Calculated properties

## Rb<sub>2</sub>ScAgBr<sub>6</sub> [P4/mmm], P4/mmm atomic arrangement with 33% mixed pairs
HSE06 results
remark: doubtful: it includes the strain energy of another functional's geometry
energy relative to the Fm-3m order: 54.62 meV/atom